Computed values

Crystal & Case & Method & Remark & Shortest bond from adsorbate Al to surface Rh [Å] & Longest Al-C bond length within the adsorbate [Å] & Longest C-C bond length within the adsorbate [Å] \\
\hline
Al(C2H5)3 adsorbed on Al/Rh-terminated RhAl(110) precovered with 3.0 CH2CHCH2 per nm² & 1.01 nm² cell & rev-vdW-DF2 & it may split as it lands & 2.88 & 2.03 & 1.54 \\